Calculated properties

bare α-Al2O3(1-102) slab, etch step *AlF2 + HF(g) → *AlF2-F + H (on 1 O), where F is shared with Al (HF splitting its H-F bond; once the site has reacted with 2 HF), simulation cell of 1.22 nm² | r2SCAN+rVV10 | length of the new aluminum–fluorine bond in the reaction product: 1.94 Å